{"formula": "AgInZrTe₃(010) surface", "sg": "P2₁/m, no. 11", "case": "film thickness 4.1 Å", "xc": "DFT (LDA)", "ionization energy [eV]": 5.6}
{"formula": "Cd4ZnS5", "case": "(010) film, about 10 Å thick ({110} on the underlying cubic axes), with Te for the outermost S", "xc": "HSEsol", "ionization energy [eV]": 5.3}
{"formula": "PtSnSe", "case": "(100) film, about 9 Å thick, with Si for the outermost Sn", "xc": "DFT (LDA)", "ionization energy [eV]": 5.1}
{"formula": "ordered Mg₀.₂Hg₀.₈Se₀.₂Te₀.₈(100) surface", "sg": "Imm2, no. 44", "case": "film thickness 4.6 Å", "xc": "MGGAC", "ionization energy [eV]": 5.6}
{"formula": "ordered GaTe₀.₃₇₅Se₀.₆₂₅", "sg": "Cm, no. 8", "case": "two-dimensional crystal, 2-layer slab", "xc": "r²SCAN+rVV10", "remark": "doubtful", "ionization energy [eV]": 5.7}
{"formula": "PbZrF₆", "case": "(110)-oriented film, around 9 angstroms thick, outermost fluorine swapped out for bromine", "xc": "HSE03", "ionization energy [eV]": 7.8}
{"formula": "Zn2GaNO2", "sg": "Cmc21", "case": "(100) surface, 4.8 Å film", "xc": "hybrid DFT (HSE06)", "ionization energy [eV]": 6.1}
{"formula": "ZrPt₂Se₅Te", "sg": "Cm, no. 8", "case": "two-dimensional crystal, 3-layer slab", "xc": "rVV10", "remark": "doubtful", "ionization energy [eV]": 5.1}
{"formula": "CsInBr₃(101̄0) surface", "sg": "R3̄, no. 148", "case": "film thickness 4.7 Å", "xc": "DFT (LDA)", "ionization energy [eV]": 5.3}
{"formula": "RbC(010) surface", "sg": "Pnma, no. 62", "case": "film thickness 4.7 Å", "xc": "hybrid DFT (HSE06)", "ionization energy [eV]": 3.6}
{"formula": "Sn₂Te₅(100) surface", "sg": "C2/m, no. 12", "case": "film thickness 17.5 Å", "xc": "DFT (LDA)", "ionization energy [eV]": 4.8}
{"formula": "InBN₂(110) surface", "sg": "I4̄2d, no. 122", "case": "film thickness 9.5 Å", "xc": "DFT (r2SCAN)", "ionization energy [eV]": 5.1}
{"formula": "Mn₂Ag₂AsS₆(110) surface", "sg": "C2/m, no. 12", "case": "film thickness 5.1 Å", "xc": "hybrid DFT (HSE06)", "remark": "not the ground state; doubtful", "ionization energy [eV]": 5.8}
{"formula": "LiCaCoH₆", "case": "(110)-oriented film, thickness t ≈ 9 Å", "xc": "DFT (PBEsol)", "ionization energy [eV]": 4.8}
{"formula": "GaSF", "case": "two-dimensional crystal", "xc": "hybrid DFT (HSE06)", "ionization energy [eV]": 9.3}
{"formula": "ordered Mg₀.₂₅Cd₀.₂₅Zn₀.₅Te(112̄0) surface", "sg": "R3m, no. 160", "case": "film thickness 11.0 Å", "xc": "BEEF-vdW", "ionization energy [eV]": 5.5}